First-principles data

According to r²SCAN, the (110) surface of Hf4ZrC5 [I4/m] (10.3 Å film) has an E_vac − E_F of 3.71 eV.
According to r²SCAN, a slab model of the (101̄0) surface of GdPdSb (~8 Å thick, outermost Pd replaced by Au) has a density of electronic states g(E) within roughly 0.2 eV on either side of the Fermi level of 0.248 states/eV per atom, a spin polarisation near the Fermi level of 3.95 % and a maximum spin magnetic moment on a single atom of 6.883 μ_B.
At the HSEsol level, the (100) surface plane of Zn₃SSeTe [Imm2] (6.0 Å thick film) shows an ionisation energy of 5.82 eV.
At the TM level, the (010) surface of SrH2PbO2Br2 [Cm] (8.1 Å film) shows an ionisation energy of 5.64 eV.
At the HSE level, neutral C at an interstitial site in Mg₃RhAg [Cmcm] (30 atoms/cell) shows a density of electronic states g(E) within roughly 0.4 eV on either side of the Fermi level of 0.322 states/eV per atom.
At the GGA-PBEsol level, the (101̄0) surface plane of Y₃PtPd₂Sn₃ [P6̄2m] (6.4 Å thick film) shows a computed VBM–CBM gap of 0.00 eV.
According to HSE, SrCd2 [Imma] has a density of electronic states g(E) within roughly 0.2 eV on either side of the Fermi level of 0.561 states/eV per atom.
At the r²SCAN level, the (010) surface of InAl3P2As2 [Cm] (6.0 Å film) shows an ionisation energy of 5.62 eV.
At the r²SCAN level, a slab model of the (110) surface of V₅Cr₃ (~8 Å thick, outermost Cr replaced by Mo) shows an E_vac − E_F of 4.91 eV.
At the HSE12s level, neutral H at an interstitial site in WC-type ZrSe (54 atoms/cell) shows a density of electronic states g(E) within roughly 0.4 eV on either side of the Fermi level of 0.160 states/eV per atom.
At the LDA level, the (110) surface of BaPt2Sb2 [C2/m] (4.8 Å film) (remark: doubtful: it includes the strain energy of another functional's geometry) shows a surface energy σ of 0.86 J/m².
At the HSE level, the (100) surface of RbO4Br [Pnma] (14.1 Å film) shows an EA of 2.43 eV.